First-principles data

| compound | space group | case | theory | result |
|---|---|---|---|---|
| cubic lanthanum(III) oxide | - | +2.4% biaxial strain in the (111) plane, other dimensions held | PET-MAD-S 1.6 (machine-learned potential) | elastic strain energy 15.24 meV atom⁻¹; average of the two in-plane principal stresses (tension taken as positive) 5.263 GPa |
| Sr2HfTiO6 | Pmm2 | +1.2% biaxial strain in the (001) plane | GGA-PBEsol | largest Ti–ligand distance in the first coordination shell 2.180 Å; perpendicular strain ε⊥ along the (001) normal -0.836 % |